| Compound | Case | Method | Remark | Core-level W 4f7/2 binding energy (from the Fermi level, calibrated to one measured line) [eV] | Core-level W 4f7/2 binding-energy shift (relative to the substrate's own line) [eV] | Initial-state part of the W 4f7/2 shift (relative to the substrate's own line) [eV] | Final-state (screening) part of the W 4f7/2 shift (relative to the substrate's own line) [eV] |
|---|---|---|---|---|---|---|---|
| clean W(110) surface | surface W atom (bonded to 10 W, and to O of the adsorbate; 0.3 Å above the adsorbate-free surface's top heavy atom) beside intact adsorbed O2, 0.88 nm⁻² coverage | r2SCAN ΔSCF on r2SCAN+rVV10 geometries | its lab check passed, but had no case like this; at best metastable, as a reacted form is lower | 31.56 | 0.17 | 0.18 | -0.01 |